## orthorhombic TiGaSb (space group Fdd2), (100)-oriented surface, slab thickness = 4.0 Å
rev-vdW-DF2 results
work function: 4.54 eV

## MgHg2Te3 (space group I-4m2), (100) surface, 6.9 Å film
HSE06@PBE results
IP: 5.48 eV

## monoclinic Li2ZnSi2O6 (space group P2)
rigid-ion Morse (force field) results
Γ-point frequency of the computational cell's topmost phonon branch: 1043 cm-1

## In2SeS (space group P63mc), sheet, 2 layers
DFT-r2SCAN results
hole eff. mass (directional harmonic avg.): 3.538 m_0